Formula	Symmetry	System	Method	Remark	Result
InGaZnO4	P2/m	W on In's site, Ga and Zn ordered in rows, charge +1, spin 1, on the In site with 6 O at a mean 2.19 Å, about C2h symmetry, nucleus: Zn with 4 O at 1.96 to 2.04 Å, 3.55 Å from the atom with the most spin, mean of 4 alike	HSE06	sensitive to the k-mesh	quadrupole coupling constant of ⁶⁷Zn 7.93 MHz; EFG asymmetry parameter η 0.35; site spin magnetisation (Voronoi-cell integration) 0.002 electrons; s-projected spin magnetization within the atom's PAW sphere 0.001 electrons; l = 1 component of the spin population in the atom's PAW sphere 0.001 electrons
O dangling bond (backed by one Al and one H) near the interface of amorphous Al2O3 on monolayer WSe2	-	0.9 Å into the amorphous Al2O3 from interface 2, total charge 0, reaction: O-H → bare O + H on a nearby anion	r2SCAN+rVV10	one path at one site in one model; not checked against measurements	forward barrier height 0.94 eV; energy of the transition state relative to the final state 0.10 eV; reaction energy 0.84 eV
AlGaSb2	P-4m2, tetragonal	Nb substitutional on Al (NbAl), ordered alloy, chemical potentials referenced to the elemental phases	HSE06	a hybrid suits this metal reservoir poorly; not checked against measurements	formation energy with the Fermi level at midgap 2.19 eV; thermodynamically stable charge state at EF = E_VBM + Eg/2 0.00 e; defect formation energy of the 0 charge state for EF at the valence band edge 2.19 eV
the gas-phase abstraction Ru(cymene)(chd) + CH3 → Ru(cyclo[C(CH(CH3)2)CHCHC(CH2)CHCH])(chd) + CH4	-	chd: 1,3-cyclohexadiene, cymene: p-cymene	ωB97X-D3(BJ)	-	Hirshfeld atomic charge of ruthenium in product 1 0.33 e; d(C–H) of the new bond in the second product 1.10 Å; Mayer bond order of the new C-H bond in the second product 1.00; C Hirshfeld charge (product 2) -0.17 e
monoclinic hafnium(IV) oxide	-	W substitutional on Hf adjacent to a Ca substitutional on Hf (WHf–CaHf), charge -2, spin 1, about C1 symmetry, nucleus: Hf with 7 O at 2.06 to 2.25 Å, 3.41 Å from the atom with the most spin	r2SCAN on HSE06 geometries	-	site spin magnetisation (Voronoi-cell integration) 0.006 electrons
Si on C's site near the interface of nitrided SiO2 on the polar faces of 4H-SiC	-	0.7 Å into the 4H-SiC from interface 1, the Si face, (0001), of 4H-SiC against nitrided SiO2, at a site bonded to 4 Si	r2SCAN	one site in one model; one charge is only metastable; includes a wider rearrangement of the stack; the same calculation in HSE06 missed its lab check	ε(+2/+1) − E_VBM, 4H-SiC -0.41 eV
gas-phase ligand exchange Ni(Me-amd)2 + SiH2Cl2 → Ni(Me-amd)Cl + SiH2ClN(C(CH3)(NCH3))(CH3)	-	Me-amd: N,N'-dimethylacetamidinate	r2SCAN-D4//ωB97X-D3(BJ)	not checked against measurements	enthalpy of the transition state at 298 K relative to the separated reactants for step 2 of 2 on the triplet pathway 1.0 kJ mol⁻¹
single-layer GaInSSe2 with the α-In2Se3 structure, layer sequence Se–Ga–S–In–Se from the bottom	-	relaxed from a polar start, tetrahedral metal below and octahedral metal above	LDA	not checked against measurements	lattice constant 3.834 Å; thickness d (outermost atomic plane to outermost atomic plane) 6.24 Å; height of the middle anion above the metals' mean 0.300 Å; 2D sheet polarization normal to the plane (positive toward the top) -12.84 pC/m; out-of-plane electrostatic potential difference Δφ, vacuum above minus below -1.450 V
wurtzite gallium mononitride	-	Li substitutional on Ga adjacent to an Al substitutional on Ga (LiGa–AlGa), charge 0, spin 1, about C1 symmetry, nucleus: Ga with 4 N at 1.92 to 1.96 Å, 1.96 Å from the atom with the most spin	DD-PBE0 on HSE06 geometries	-	⁶⁹Ga nuclear quadrupole coupling eQV_zz/h 14.8 MHz; site spin magnetisation (Voronoi-cell integration) -0.004 electrons
red copper oxide	Pn-3m, cubic	interstitial H adjacent to a Na substitutional on Cu (H_i–Na_Cu), charge +1, C1 symmetry, local vibrational mode: the 5th highest of 6, mostly of atoms other than the defect's H, in a phonon gap	r2SCAN	the structure may be metastable in r2SCAN	modal KE fraction (O neighbour, 0.98 Å from defect H) 0.69; squared amplitude of the normalized mass-weighted eigenvector on a Cu atom close to the defect 0.07; fractional contribution of the defect's hydrogen atom to the kinetic energy of the mode 0.05; fractional contribution to the mode kinetic energy from a Na neighbour 2.22 Å away from the H of the defect 0.03
rutile TiO2 with 1 Zn for Ti and 2 Sb for Ti in 16 formula units	-	lowest arrangement found, stress-free, space group P1	HSE06 on r2SCAN+rVV10 geometries	not checked against measurements; the rutile cell can't hold a distortion that may lower it; its symmetry isn't settled	theoretical Eg 3.44 eV
C	Fd-3m	Au on C's site, charge 0, spin 3/2, about Td symmetry, nucleus: C with 4 C at 1.52 to 1.54 Å, 5.07 Å from the atom with the most spin, mean of 12 alike	r2SCAN on HSE06 geometries	-	site spin magnetisation (Voronoi-cell integration) 0.008 electrons
α-cristobalite SiO2(101) with 4.9 single silanols per nm²	-	reaction O-SiMe2Cl* + NH3 → O-SiMe2(NH2)* + HCl (co-reactant's ligand exchange; following O-H* + SiMe2Cl2 → O-SiMe2Cl* + HCl; the grafted Si is bonded to one O of the surface), 1.63 nm² cell	transition-state theory on HSE06-D3(BJ)//r2SCAN+rVV10	r2SCAN+rVV10 missed its lab check on barriers; a higher saddle may lie on the way; the products lie above the transition state	log10 of the gas-surface reaction rate per available site (s⁻¹) at a reactant partial pressure of 1 Torr and 100 °C -2.7; log10 of the gas-surface reaction rate per available site (s⁻¹) at a reactant partial pressure of 1 Torr and 200 °C -1.9; log10 of the gas-surface reaction rate per available site (s⁻¹) at a reactant partial pressure of 1 Torr and 300 °C -1.4; log10 of the gas-surface reaction rate per available site (s⁻¹) at a reactant partial pressure of 1 Torr and 400 °C -1.0; log10 k for the surface reaction of the adsorbed reactant (k in s⁻¹, 100 °C) -0.6; log10 k for the surface reaction of the adsorbed reactant (k in s⁻¹, 200 °C) 2.0
aqueous oxidation of the Si-Si bond of Si(AsH2)(SiH3)(OH)-SiH3 (a cluster model of silicon with arsenic) by H2O2	-	reactants plus 3 explicit H2O, etchant conc. 1 M, multistep oxidative route	PBE0-D3(BJ)/SMD//B3LYP-D4	this method missed its lab check	Gibbs energy change from the separated reactants to the first intermediate (adduct) at 25 °C 78.1 kJ mol⁻¹; free energy of intermediate 2 (an adduct) with respect to the isolated reactants at 25 °C 76.7 kJ mol⁻¹; Gibbs energy of the third transition state relative to the separated reactants (Si-O forms, Si-Si breaks, O-O breaks and 3 H transfers, 25 °C) 83.7 kJ/mol
the reaction Ir(cyclo[CCHCHCHCH])(cod)* → Ir(cod)* + cyclo[CCHCHCHCH]* on Ir(100)	-	cod: 1,5-cyclooctadiene	rev-vdW-DF2	this method missed its lab check; an adsorbate's ring lies on the surface, and has nearly left its metal; only an estimate, as no saddle converged	ETS − EIS, with the adsorbed reactant as initial state 0.34 eV
zirconium(III) nitride	Fm-3m, cubic	Os hopping between interstitial positions	r2SCAN	-	Bader charge on Os in the most stable configuration -1.45 e; m_Os, lowest-energy state 0 Bohr magnetons; ground-state relaxation volume 27.4 Å³; d_min(Os-N) in the lowest-energy configuration 1.96 Å; d_min(Os-Zr) in the lowest-energy configuration 2.40 Å
added Pb atom in a-SiN:H (H content 20 at.%)	-	net charge 0, mean of the cells	HSE06 on r2SCAN geometries	not checked against measurements; the glass is a bond-switching model; a saddle is unconfirmed; the guest binds to a flaw of the glass in some cells; a lower path may be missing	migration barrier over 10 Å from the lowest-energy site 3.39 eV
a-InGaZnO (In:Ga:Zn = 2:1:1)	-	O atom (bonded to 3 In and 1 Ga; 3.21 Å from the defect) at an O vacancy (charge 0; the missing O was bonded to 3 In and 1 Zn; nearest metals In at 1.8 Å, Zn at 2.1 Å, In at 2.3 Å, In at 2.3 Å and Ga at 3.3 Å)	r2SCAN	not checked against measurements; a learned potential made the glass; with the core hole its sign may differ	ΔEB(O 1s, initial state) with respect to the pristine-film O average 0.24 eV; initial-state O 1s core-level binding energy shift relative to the same atom in the defect-free structure 0.05 eV
4H-carborundum	-	vacant Si site adjacent to a S substitutional on C (VSi–SC), 4H polytype, charge 0, spin 1, on the hexagonal site of C and the hexagonal site of Si, about Cs symmetry, nucleus: Si with 4 C at 1.83 to 1.91 Å, 1.83 Å from the atom with the most spin, mean of 2 alike, the lower in isotropic coupling's size of 2 such	PBEsol on HSE06 geometries	-	site spin magnetisation (Voronoi-cell integration) 0.014 electrons
Si2N2O	Cmc21	Sb on Si's site, net spin 1 μB at charge -2 and 0 μB at charge -3, in a metastable form at charge -3	HISS	one charge is never the lowest (negative U); the same atoms are lower as another defect; this method missed its lab check	charge-state transition level (2-/3-) referenced to the VBM 6.17 eV; charge-state transition level (2-/3-) under the CBM 1.26 eV
bare Mo(110)	-	band of the in-plane vibration of H bonded to three Mo (mixed with the bend of CH bonded to two C and Mo; the higher in wavenumber of 2 such; one mode per cell) at the reacting site after the step C5H5* → C5H4* + H* (earlier: Cp is adsorbed alone), 1.1 nm² cell	r2SCAN+rVV10	not checked against measurements; the product may have lower forms	IR intensity per cell with the field normal to the surface 0.6 km/mol
TiAl3	I4/mmm	I trapped at a vacancy of Al, the lowest of the inequivalent Al sites	PBEsol on rescaled r2SCAN geometries	not checked against measurements; the lowest interstitial has a host atom off its site, which may take a high barrier to reach; a lower, broken-up form of the interstitial isn't counted; includes the vacancy's move to another kind of site	base-10 logarithm of the number of vacancies per host atom needed to bind half of the iodine atoms at 100 °C -74.3; base-10 logarithm of the number of vacancies per host atom needed to bind half of the iodine atoms at 400 °C -41.3; base-10 logarithm of the number of vacancies per host atom needed to bind half of the iodine atoms at 800 °C -26.0
[RuO2(C3H3O4)(OH)(H2O)](aq)	-	trigonal bipyramidal, triplet, ligand bound by 1 carboxyl O, protonated at carboxyl O; ligand, in any protonation state: malonate	B3LYP-D4/C-PCM with no outer waters	-	distance from the most positive H to its bonded O atom 0.975 Å; zero-point energy 291.1 kJ mol⁻¹; number of atoms directly bonded to the ruthenium atom 5
bare amorphous Al2O3	-	F atom (bonded to W; one of 4 alike) of intact adsorbed WF6, coverage 0.90 per nm²	r2SCAN ΔSCF on r2SCAN+rVV10 geometries	its lab check passed, but had no case like this; one small patch, and a learned potential made the glass; partly dissociated, with a bond stretched by over 18%; at best metastable, as a reacted form is lower; less sure, as electrons probably drifted into a level that the hole pulls down	F 1s core ionization energy (relative to the vacuum level of the surface with no adsorbate, calibrated using one experimental peak) 691.71 eV
decomposition of SiH2Cl2* to SiHCl2* + H* over silicon-terminated Mo3Si(110) with preadsorbed iodine (5.9 atoms/nm²)	-	A = 1.35 nm²	harmonic transition-state theory on rev-vdW-DF2	this method missed its lab check on clean surfaces' barriers; an adsorbed state may be short-lived	base-10 logarithm of the forward reaction rate constant in s⁻¹ at 200 °C 1.3; base-10 logarithm of the forward reaction rate constant in s⁻¹ at 300 °C 3.1; base-10 logarithm of the forward reaction rate constant in s⁻¹ at 400 °C 4.4; log10 of the reverse rate constant in s⁻¹ at 300 °C, per site at unit coverages 12.4
YAG (yttrium aluminium garnet)	-	vanadium substitutional on Y	DD-RSH-CAM	-	shortest V–O bond length, q = +2 1.81 Å; V dopant offset from the lattice site at q = +2 0.69 Å; shortest V–O bond length, q = +1 1.95 Å; V dopant offset from the lattice site at q = +1 0.53 Å; shortest V–O bond length, q = 0 2.09 Å; V dopant offset from the lattice site at q = 0 0.41 Å
β-trisilicon tetranitride	P63/m, hexagonal	vacant N site adjacent to a Ti substitutional on Si (VN–TiSi), N sublattice position coordinated by 3 Si atoms, mean separation 1.73 Å, total spin magnetization 1 μB (charge state 0), 0 μB (charge state -1)	DD-r2SCAN	-	mass-weighted structural difference ΔQ = (Σ mi ΔR_i²)^½ between charge states 0 and -1 1.75 amu^½ Å; maximum ionic displacement between the 0 and -1 charge states 0.17 Å
Si on Hf's site near the interface of monoclinic HfO2(001) on amorphous SiO2	-	interface 2 + 0.4 Å into m-HfO2, 7 oxygen neighbours	HISS	one site in one model; shallow levels aren't counted; includes a wider rearrangement of the stack	q_stable at EF = E_VBM of monoclinic HfO2 2 e; q_stable (EF at CBM of m-HfO2) -2 e
trivalent Si center back-bonded to two Si atoms and one O atom near the Si(001)/HfO2 interface	-	0.4 Å into the Si from interface 1, the upper (001) face of Si against HfO2, total charge 0, reaction: Si-F + H2O → Si-OH + HF	r2SCAN + transition-state theory with a kT/h prefactor	one path at one site in one model; an end point may not be fully relaxed; more than one step, with one saddle converged; not checked against measurements	lg(kf/s⁻¹), ZPE-corrected, at 125 °C 4.6; lg(kf/s⁻¹), ZPE-corrected, at 400 °C 8.2
solid C12H37B2N5Si2 (SMILES CN(C)B(N[Si](C)(C)C)N(B(N(C)C)N(C)C)[Si](C)(C)C)	-	molecular crystal, space group P21/c, Z = 4 in the primitive cell	rev-vdW-DF2	this method missed its lab check on differences between like compounds; melting and decomposition are ignored; this functional's sublimation energies depend on the pseudopotentials	decimal logarithm of the saturated vapour pressure in Pa at 25 °C -2.6; decimal logarithm of the saturated vapour pressure in Pa at 75 °C 0.3; decimal logarithm of the saturated vapour pressure in Pa at 125 °C 2.4; decimal logarithm of the saturated vapour pressure in Pa at 175 °C 4.1; sublimation point at 1 Torr 390 K
wurtzite aluminium nitride	-	Zr substitutional on Al adjacent to a B substitutional on Al (ZrAl–BAl), charge state +1	r2SCAN	such values missed their lab check	N 1s XPS binding energy shift from the pristine host (initial-state approximation, one atom 1.1 Å away from the defect center) 0.97 eV; N 1s XPS binding energy shift from the pristine host (initial-state approximation, one atom 2.2 Å away from the defect center) 0.91 eV; N 1s XPS binding energy shift from the pristine host (initial-state approximation, one atom 2.3 Å away from the defect center) 0.78 eV; N 1s binding energy shift from the defect-free crystal in the initial-state approximation, for one atom 2.6 Å from the defect centre (lower value of 2 site types at this distance) 0.76 eV; N 1s BE shift vs. defect-free bulk in the initial-state approximation (single atom 2.6 Å from the defect centre, higher-valued of 2 environments at this distance) 0.86 eV; N 1s XPS binding energy shift from the pristine host (initial-state approximation, one atom 3.0 Å away from the defect center) 0.75 eV
indium interstitial in amorphous TiN	-	largest interstitial voids as initial sites, relaxed, arithmetic mean over sites	r2SCAN	not checked against measurements; a learned potential made the glass; the glass settled further at some sites	solution energy relative to bulk In 1.67 eV